In2Ti3Ta3 [I4mm] / HSE06 hybrid DFT / density of states N(E) averaged over approximately E_F ± 0.4 eV: 0.648 states/eV per atom / energy relative to the composition-weighted average of Ti3In and Ta3In in their P4/mmm forms: 93.48 meV/atom
BaSrNiO4 [Cmcm] / r2SCAN-L / density of states N(E) averaged over approximately E_F ± 0.4 eV: 0.874 states/eV per atom / spin polarization P close to the Fermi level: -16.72 % / largest on-site spin moment: 0.396 μB
MnMoV2 [Pmma] / r2SCAN meta-GGA / density of states N(E) averaged over approximately E_F ± 0.4 eV: 0.580 states/eV per atom / Voigt–Reuss–Hill shear modulus: 102.3 GPa / E_Hill: 269.2 GPa / VRH Poisson's ratio: 0.316 / longitudinal sound velocity v_l (polycrystalline): 6.865 km s⁻¹ / polycrystalline transverse sound velocity: 3.562 km s⁻¹
Ga2RhSc3 [P4/mmm] / SOGGA / density of states N(E) averaged over approximately E_F ± 0.4 eV: 0.512 states/eV per atom
L12-ordered CuAu3, Nb_Cu, 1 out of 8 / HSE12 / density of states N(E) averaged over approximately E_F ± 0.4 eV: 0.348 states/eV per atom
PdLa2Si3 [P6/mmm], neutral Pd_La (next to 12 Si), calculated in a cell of 24 atoms / DFT (PBEsol) / density of states N(E) averaged over approximately E_F ± 0.4 eV: 0.479 states/eV per atom
La2MnIr3 [R-3m] / HSEsol / density of states N(E) averaged over approximately E_F ± 0.4 eV: 0.488 states/eV per atom / spin polarization P close to the Fermi level: 4.72 % / largest on-site spin moment: 4.141 μB
MnV5Si2 [P-4m2], As_Si, 1 out of 8 / BEEF-vdW (remark: doubtful: the average over energy may be far from the value at the Fermi level itself, and can even change the other way) / density of states N(E) averaged over approximately E_F ± 0.4 eV: 0.781 states/eV per atom
ScIrBi [F-43m], neutral Sc-on-Ir antisite, 24-atom cell / r2SCAN meta-GGA / density of states N(E) averaged over approximately E_F ± 0.4 eV: 0.665 states/eV per atom
Pt2Cu [P3m1] / HSE06 hybrid DFT / density of states N(E) averaged over approximately E_F ± 0.4 eV: 0.504 states/eV per atom
Ir4La2AsP3 [P-4m2] / AM05 / density of states N(E) averaged over approximately E_F ± 0.4 eV: 0.486 states/eV per atom
Pt6CrMn [P4/mmm] / r2SCAN meta-GGA / density of states N(E) averaged over approximately E_F ± 0.4 eV: 0.956 states/eV per atom / spin polarization P close to the Fermi level: 39.91 % / largest on-site spin moment: 4.166 μB / M_orb for the most magnetic atomic species: 0.016 μB / energy relative to the composition-weighted average of MnPt3 and CrPt3 in their Pm-3m forms: 6.587 meV/atom